Computed values

[DFT-PBEsol] Ca2CdO3 (P-3m1, #164): static k value = 16.4
[DFT-PBEsol] Ga4Al2AsP5 (Cm): static k value = 12.0
[DFT-PBEsol] TeSe3O12 (P2, #3), sheared by +3% between the [001] and [010] axes (remark: doubtful): static k value = 14.2
[DFT (r2SCAN)] CsK2AsO4 (I-42m, #121), pressure: 10 GPa: static k value = 7.8
[DFT-PBEsol] Ba2YLuO5 (P1, #1): static k value = 17.7
[DFT (r2SCAN)] Cd2Zn4S2TeSe3 (C2), on the lattice of Mg2Zn4S2TeSe3: static k value = 9.4
[r2SCAN+D3(BJ)] ZnO (I4/m, #87): static k value = 7.3; vs experiment: ZnO (P63mc): static permittivity = 9.26
[DFT (r2SCAN)] RaSe (Fm-3m, #225), with the lattice vectors of RaTe: static k value = 24.1
[DFT-PBEsol] K2O (Pnma, #62): static k value = 11.9; vs experiment: K2O (Fm-3m): static permittivity = 16 (at 450 MHz)
[DFT-PBEsol] ferroelectric LiTaO3, (10-10) plane strained biaxially by -1.6%: static k value = 38.8; vs experiment: unstrained LiTaO3 (LiNbO3 type, R3c): static permittivity = 47 (single crystal)
[DFT (r2SCAN)] trigonal Li2ZrF6: static k value = 9.1
[DFT (r2SCAN)] CdHOBr (P63mc, #186): static k value = 8.6
[DFT (r2SCAN)] Mg2GeSe4 (I-42m, #121): static k value = 7.4
[DFT (r2SCAN)] ordered MgSiP0.5SbAs0.5 (C2, #5) (remark: doubtful): static k value = 11.9
[r2SCAN+D3(BJ)] YGa2AlN4 (Pmm2): static k value = 11.4
[DFT (r2SCAN)] CuAgB2S2Se2 (C2, #5), +1.6% (010) biaxial strain, out-of-plane dimension fixed: static k value = 10.5
[DFT-PBEsol] Ca4N2HCl (R-3m, #166): static k value = 15.0
[DFT (r2SCAN)] KTaF6 (Fm-3m): static k value = 3.4
[DFT (r2SCAN)] CsRbCdMg2O4 (Cm, #8): static k value = 12.5
[DFT-PBEsol] CsScCdBr6 (P312, #149): static k value = 7.8
[DFT-PBEsol] Ga2ScAsS3 (Cm) (remark: doubtful): static k value = 11.2
[DFT-PBEsol] Mg3Te2S (Cc, #9), (001) plane strained biaxially by -0.75%: static k value = 7.9
[DFT-PBEsol] rhombohedral perovskite BiAlO3: static k value = 54.0; vs experiment: static permittivity = 94.2 (rhombohedral, ceramic, 298 K)
[DFT-PBEsol] KMgRhCl6 (P312, #149): static k value = 5.6
[DFT (r2SCAN)] ordered Mg1.5Cd0.5BeTe3 (Cm, #8): static k value = 8.4
[DFT-PBEsol] LuScSe2O6F2 (Pm, #6): static k value = 10.2
[r2SCAN+D3(BJ)] ordered Mg0.5Cd0.25Zn0.25O (I-42m, #121), (001) plane strained biaxially by +0.8%: static k value = 7.3
[DFT-PBEsol] Li2CaSiS4 (I-42m, #121): static k value = 11.8
[DFT-PBEsol] CaAgRhH6 (F-43m, #216): static k value = 10.9
[DFT-PBEsol] FrInO2 (I-42d, #122), +2% uniaxial deformation along [100]: static k value = 14.2
[DFT-PBEsol] KAuI2 (C2/m, #12), with the lattice vectors of TlAuI2: static k value = 6.3
[DFT (r2SCAN)] Li7TaO6 (R3, #146), (11-20) plane strained biaxially by -0.75%: static k value = 12.0